Calculated properties

amorphous In-Ga-Zn oxide (In:Ga:Zn = 1:3:2), In atom (bonded to 5 O; 3.98 Å from the defect) at an O vacancy (charge +2; the missing O was bonded to 2 In and 1 Ga; nearest metals In at 2.2 Å, Ga at 2.8 Å, In at 3.0 Å, Zn at 3.2 Å and Ga at 3.3 Å)
functional: HSE06 on r2SCAN geometries
remark: such values missed their lab check, which had only other elements; a learned potential made the glass
¹¹⁵In C_Q: 268 MHz

In2O3 in the amorphous phase, In atom (bonded to 6 O at 2.10 to 2.28 Å) (the lower in coupling of 2 such), defect-free, quenched sample 7
functional: LAK on r2SCAN geometries
remark: such values missed their lab check, which had only other elements; a learned potential made the glass
¹¹⁵In C_Q: -161 MHz

amorphous oxide of In and Ga in the atomic ratio 3:1, In atom (bonded to 5 O; 3.45 Å from the defect) (the higher in coupling of 2 such) at an O vacancy with one H 3.7 Å away (charge -1; as H on metal; the missing O was bonded to 2 In and 1 Ga; the metals nearest to the vacant site are In at 2.0 Å, In at 2.0 Å, In at 3.4 Å, In at 3.4 Å and In at 3.5 Å)
functional: LAK on r2SCAN geometries
remark: such values missed their lab check, which had only other elements; a learned potential made the glass; metals trap two of the electrons, and in HSE06 such forms are almost never as stable as charge +1
¹¹⁵In C_Q: 274 MHz

amorphous 5:1:6 indium-gallium-zinc oxide, In atom (bonded to 4 O and 1 H; to 5 O without the defect; 2.26 Å from the defect) at an O vacancy holding one H (charge +1; as H on metal; the missing O was bonded to 3 In and 1 Ga; nearest metals Ga at 1.7 Å, In at 2.4 Å, In at 2.4 Å, In at 2.8 Å and Zn at 3.5 Å)
functional: LAK on r2SCAN geometries
remark: such values missed their lab check, which had only other elements; a learned potential made the glass
¹¹⁵In C_Q: -212 MHz

amorphous oxide of In and Ga in the atomic ratio 2:1, In atom (bonded to 6 O at 2.09 to 2.41 Å), defect-free, quenched sample 4
functional: LAK on r2SCAN geometries
remark: such values missed their lab check, which had only other elements; a learned potential made the glass
¹¹⁵In C_Q: -210 MHz

amorphous In-Zn oxide (In:Zn = 5:1), In atom (bonded to 6 O at 2.07 to 2.38 Å), defect-free, quenched sample 4
functional: LAK on r2SCAN geometries
remark: such values missed their lab check, which had only other elements; a learned potential made the glass
¹¹⁵In C_Q: 188 MHz

amorphous 1:1:2 indium-gallium-zinc oxide, In atom (bonded to 5 O at 2.07 to 2.28 Å), defect-free, quenched sample 7
functional: LAK on r2SCAN geometries
remark: such values missed their lab check, which had only other elements; a learned potential made the glass
¹¹⁵In C_Q: 278 MHz

amorphous oxide of In and Zn in the atomic ratio 1:2, In atom (bonded to 5 O and 1 H; to 5 O without the defect; 2.00 Å from the defect) at an O vacancy holding two H (charge +2; as one H on metal and a hydroxyl; the missing O was bonded to 2 In and 1 Zn; nearest metals Zn at 1.9 Å, In at 2.0 Å, In at 2.0 Å, In at 3.2 Å and Zn at 3.9 Å)
functional: LAK on r2SCAN geometries
remark: such values missed their lab check, which had only other elements; a learned potential made the glass
¹¹⁵In C_Q: 151 MHz

amorphous oxide of In and Zn in the atomic ratio 2:1, In atom (bonded to 6 O; 2.87 Å from the defect) at interstitial H (charge -1; as a hydroxyl; nearest metals Zn at 2.3 Å, In at 2.5 Å, In at 2.7 Å, In at 2.8 Å and In at 2.9 Å)
functional: LAK on r2SCAN geometries
remark: such values missed their lab check, which had only other elements; a learned potential made the glass; it may ionize in a larger cell; metals trap two of the electrons, and in HSE06 such forms are almost never as stable as charge +1
¹¹⁵In C_Q: -153 MHz

amorphous In-Ga-Zn oxide (In:Ga:Zn = 3:1:1), In atom (bonded to 5 O at 2.10 to 2.26 Å), defect-free, quenched sample 7
functional: LAK on r2SCAN geometries
remark: such values missed their lab check, which had only other elements; a learned potential made the glass
¹¹⁵In C_Q: -249 MHz

amorphous In-Ga-Zn oxide (In:Ga:Zn = 2:3:1), In atom (bonded to 6 O; 3.58 Å from the defect) at an O vacancy (charge 0; the missing O was bonded to 1 In and 2 Ga; nearest metals In at 1.6 Å, Ga at 1.8 Å, Ga at 2.1 Å, In at 2.9 Å and In at 3.6 Å)
functional: LAK on r2SCAN geometries
remark: such values missed their lab check, which had only other elements; a learned potential made the glass; the sign means little, as η is near 1
¹¹⁵In C_Q: 66 MHz

amorphous In-Zn oxide (In:Zn = 1:1), In atom (bonded to 5 O; 2.93 Å from the defect) at interstitial H (charge -1; as a hydroxyl; nearest metals Zn at 2.5 Å, Zn at 2.6 Å, Zn at 2.7 Å, In at 2.9 Å and Zn at 3.2 Å)
functional: DFT (r2SCAN)
remark: such values missed their lab check, which had only other elements; a learned potential made the glass; it may ionize in a larger cell; metals trap two of the electrons, and in HSE06 such forms are almost never as stable as charge +1
¹¹⁵In C_Q: 300 MHz
EFG asymmetry parameter η: 0.04

amorphous 4:1:1 indium-gallium-zinc oxide, In atom (neighbours O at 2.12, 2.14, 2.15, 2.17 and 2.24 Å; H at 2.07 Å; nearest metal In at 3.18 Å; 2.07 Å from the defect) at an O vacancy holding two H (charge +2; as one H on metal and a hydroxyl; the missing O was bonded to 3 In; nearest metals In at 2.1 Å, In at 2.1 Å, In at 2.2 Å, In at 3.0 Å and In at 3.5 Å)
functional: LAK on r2SCAN geometries
remark: such values missed their lab check, which had only other elements; a learned potential made the glass; the structure isn't a minimum in HSE06; the sign means little, as η is near 1
¹¹⁵In C_Q: -102 MHz
EFG asymmetry parameter η: 0.96

amorphous 1:4:1 indium-gallium-zinc oxide, In atom (bonded to 4 O; to 5 O without the defect; 3.67 Å from the defect) at an O vacancy holding one H (charge -1; as H on metal; the missing O was bonded to 1 In and 2 Ga; nearest metals In at 1.8 Å, Ga at 1.8 Å, Ga at 2.4 Å, Ga at 3.2 Å and Ga at 3.3 Å)
functional: LAK on r2SCAN geometries
remark: such values missed their lab check, which had only other elements; a learned potential made the glass; metals trap two of the electrons, and in HSE06 such forms are almost never as stable as charge +1
¹¹⁵In C_Q: 370 MHz

amorphous In-Ga oxide (In:Ga = 1:1), In atom (with a share of the trapped electrons; neighbours O at 2.18, 2.20, 2.27 and 2.33 Å; nearest metal Ga at 2.60 Å; 2.45 Å from the defect) at interstitial H (charge -1; as a hydroxyl; nearest metals In at 2.4 Å, Ga at 2.6 Å, In at 2.8 Å, Ga at 3.1 Å and Ga at 3.3 Å)
functional: DFT (r2SCAN)
remark: such values missed their lab check, which had only other elements; a learned potential made the glass; metals trap two of the electrons, and in HSE06 such forms are almost never as stable as charge +1; the sign means little, as η is near 1
¹¹⁵In C_Q: -327 MHz
EFG asymmetry parameter η: 0.90

amorphous oxide of In and Ga in the atomic ratio 1:2, In atom (bonded to 5 O; 3.84 Å from the defect) at an O vacancy (charge +2; the missing O was bonded to 1 In and 2 Ga; nearest metals Ga at 2.1 Å, Ga at 2.2 Å, In at 2.9 Å, In at 3.3 Å and Ga at 3.4 Å)
functional: LAK on r2SCAN geometries
remark: such values missed their lab check, which had only other elements; a learned potential made the glass
¹¹⁵In C_Q: 255 MHz

amorphous oxide of In and Zn in the atomic ratio 1:5, In atom (bonded to 4 O and 1 H; to 5 O without the defect; 1.91 Å from the defect) at an O vacancy holding one H (charge +1; as H on metal; the missing O was bonded to 1 In and 3 Zn; nearest metals In at 2.0 Å, Zn at 2.1 Å, Zn at 2.3 Å, Zn at 3.1 Å and Zn at 3.2 Å)
functional: LAK on r2SCAN geometries
remark: such values missed their lab check, which had only other elements; a learned potential made the glass
¹¹⁵In C_Q: -188 MHz

amorphous 10:1:1 indium-gallium-zinc oxide, In atom (bonded to 6 O at 2.10 to 2.33 Å), defect-free, quenched sample 6
functional: LAK on r2SCAN geometries
remark: such values missed their lab check, which had only other elements; a learned potential made the glass
¹¹⁵In C_Q: -228 MHz

amorphous InGaZnO4 (cooled at 3 K/ps), In atom (with a share of the trapped electrons; neighbours O at 2.14, 2.20, 2.21, 2.24 and 2.65 Å; nearest metal In at 2.67 Å; 5.9 Å from the defect) at interstitial H (charge -1; as a hydroxyl; nearest metals Ga at 2.4 Å, Zn at 2.4 Å, In at 2.5 Å, In at 2.8 Å and Ga at 3.3 Å)
functional: DFT (r2SCAN)
remark: such values missed their lab check, which had only other elements; a learned potential made the glass; it may ionize in a larger cell; metals trap two of the electrons, and in HSE06 such forms are almost never as stable as charge +1; includes a lasting rearrangement of the glass; the sign means little, as η is near 1
¹¹⁵In C_Q: 149 MHz
EFG asymmetry parameter η: 0.99

amorphous 2:1:3 indium-gallium-zinc oxide, In atom (bonded to 6 O at 2.15 to 2.37 Å), defect-free, quenched sample 5
functional: LAK on r2SCAN geometries
remark: such values missed their lab check, which had only other elements; a learned potential made the glass
¹¹⁵In C_Q: 77 MHz

amorphous 4:2:3 indium-gallium-zinc oxide, In atom (bonded to 5 O; 3.07 Å from the defect) at an O vacancy with one H 2.8 Å away (charge -1; as H on metal; the missing O was bonded to 3 In; the metals nearest to the vacant site are In at 1.9 Å, In at 2.0 Å, In at 2.5 Å, In at 3.1 Å and In at 3.2 Å)
functional: DFT (r2SCAN)
remark: such values missed their lab check, which had only other elements; a learned potential made the glass; metals trap two of the electrons, and in HSE06 such forms are almost never as stable as charge +1
¹¹⁵In C_Q: -224 MHz
EFG asymmetry parameter η: 0.71

amorphous In-Ga-Zn oxide (In:Ga:Zn = 3:2:1), In atom (bonded to 6 O at 2.06 to 2.29 Å), defect-free, quenched sample 7
functional: r2SCAN with semicore states
remark: such values missed their lab check, which had only other elements; a learned potential made the glass
¹¹⁵In C_Q: -194 MHz

amorphous oxide of In and Zn in the atomic ratio 1:3, In atom (bonded to 6 O; 3.18 Å from the defect) at an O vacancy with one H 3.9 Å away (charge -1; as H on metal; the missing O was bonded to 1 In and 3 Zn; the metals nearest to the vacant site are Zn at 1.5 Å, Zn at 1.7 Å, Zn at 1.8 Å, Zn at 2.6 Å and Zn at 2.9 Å)
functional: HSE06 on r2SCAN geometries
remark: such values missed their lab check, which had only other elements; a learned potential made the glass; metals trap two of the electrons, and in HSE06 such forms are almost never as stable as charge +1
¹¹⁵In C_Q: -127 MHz